GGA-PBEsol run on tetragonal Ba2InO3F (No. 129), +2% biaxial strain in the (001) plane finished: energy relative to the unstrained cell = 6.171 meV/atom, mean in-plane stress, positive in tension = 2.805 GPa
HSE run on SnSb2O6 (C2/c) finished: volume = 12.8 Å³/atom
r2SCAN+D3(BJ)-ATM run on NH4At (Imm2) finished: lowest optical phonon at the zone centre (negative if imaginary) = -111.9 cm⁻¹, mean electronic relative permittivity = 3.147, long-wavelength refractive index (mean over directions) = 1.774
MS-PBEl run on orthorhombic ordered Mg0.5Zn0.5S0.75Te0.25 (No. 65) finished: computed band gap = 0.00 eV
LDA (VWN) run on rhombohedral VS2 (No. 166), -1.6% biaxial strain in the (0001) plane finished: density of states within about 0.2 eV of the Fermi level = 0.693 states/eV per atom, mean Fermi velocity = 3.272 10⁵ m/s
GGA-PBEsol run on tetragonal Cs2AlH5 (No. 123) (remark: without LO-TO splitting) finished: top optical phonon = 1468 cm-1
DFT-LDA run on trigonal Pt2Au (No. 164) finished: density of states within about 0.2 eV of the Fermi level = 1.154 states/eV per atom, mean Fermi velocity = 4.238 10⁵ m/s
HSEsol run on orthorhombic La2RuP (No. 38) finished: volume = 23.2 Å³/atom